DFT results

Within DFT (PBEsol), a (001)-oriented Sc3Cu surface (space group Pnma) (film thickness 9.0 Å) is found to have a surface energy of 1.67 J/m².

Within DFT (PBEsol), VCo3Se4 (space group P-43m) is found to have a density of states within about 0.4 eV of the Fermi level of 0.864 states/eV per atom, a shear modulus (Hill average) of 19.87 GPa, a Young's modulus (Hill average) of 53.78 GPa, an elastic constant C11 of 101.1 GPa, an elastic constant C12 of 40.89 GPa and an elastic constant C44 of 14.95 GPa.

Cd_Al (next to 6 Al and 8 Ru) in Ru3PtAl4 (space group Pmmm) (1 of 16 replaced) was studied in r2SCAN meta-GGA, where its density of states within about 0.4 eV of the Fermi level equals 0.540 states/eV per atom.

Within HSE06 hybrid DFT, the (100) surface of BaMgBiF (space group P4/nmm) (11.6 Å film) is found to have an ionization energy of 3.54 eV.

Within SOGGA, TiMoGe4 (space group C2/m) is found to have a density of states within about 0.4 eV of the Fermi level of 0.388 states/eV per atom.

Nb5B2P (space group I4/mcm) was studied in r2SCAN+SOC, where its formation energy equals -0.86 eV per atom.

Co_Ru in RuPdGa2 (space group Fm-3m) (1 of 8 replaced) was studied in r2SCAN meta-GGA, where its substitution energy equals 0.56 eV.

a (11-20)-oriented BaVRuO6 surface (space group P312) (film thickness 7.7 Å) was studied in r2SCAN+D3(BJ)-ATM (remark: not the ground state), where its largest spin moment on one atom equals 1.219 μB.

a (10-11)-oriented Ir3Sn4 surface (space group R-3m) (film thickness 3.6 Å) was studied in rev-vdW-DF2, where its density of states within about 0.2 eV of the Fermi level equals 0.698 states/eV per atom.

MoW5Al8 (space group Cmmm) was studied in PET-MAD-S 1.6 (machine-learned potential), where its formation energy equals -0.10 eV per atom.

Within HSE06+D3, an isolated sheet of ordered MoSSe0.5Te0.5 (space group C2/m) (1L) (remark: doubtful) is found to have an ionization energy of 5.42 eV.

Within MACE-MPA-0 (machine-learned potential), SrAgO2 (space group C2/m) is found to have a formation energy of -1.61 eV per atom.

Nb2Mn2FeAl (space group Cmcm) was studied in MS1, where its magnetic moment equals 0.60 μB per atom.

Cs2K3NaI6 (space group Cm) was studied in r2SCAN meta-GGA, where its volume equals 46.9 Å³ per atom.

Si_Al (site 1 of 4) in Al7P6As (space group Imm2) (1 of 14 replaced) was studied in r2SCAN+D3(BJ)-ATM, where its calculated widest gap near the Fermi level equals 1.645 eV and its calculated gap between filled and empty levels equals 0.000 eV.

Within r2SCAN meta-GGA, a (110)-oriented CaYCu2Ga4 surface (space group Amm2) (film thickness 7.1 Å) (remark: doubtful) is found to have a density of states within about 0.2 eV of the Fermi level of 0.325 states/eV per atom.